{"formula": "calcium iron cobalt arsenide (CaFeCoAs₂)", "sg": "#119", "case": "(100) slab, t_film = 7.8 Å", "xc": "DFT (PBE)", "remark": "doubtful", "E_vac − EF [eV]": 4.17}
{"formula": "Pt₄S₂SbSe₅", "sg": "#6", "case": "intermediate defect pair", "xc": "vdW-DF", "electronic DOS in a window of about ±0.4 eV centered on the Fermi energy [states/eV per atom]": 0.284}